DFT results

HSE12s run on C40 TaGe2, at 15 GPa (remark: without LO-TO splitting) finished: ω_max(Γ) = 288 1/cm
PBEsol run on NiSnSb (nickel tin antimonide) (#216) (remark: without LO-TO splitting) finished: ω_max(Γ) = 143 1/cm